CuNiPdHf [Pmmm] by r2SCAN => ΔH_f -0.34 eV atom⁻¹
In4ZnP4Se [R3m] by HSE06 => ΔH_f -0.43 eV atom⁻¹
ordered Ti2BiSb2.5As0.5 [Amm2] by r2SCAN => ΔH_f -0.35 eV atom⁻¹
SnCu6Sb [Fm-3m] by PBEsol => ΔH_f 0.06 eV atom⁻¹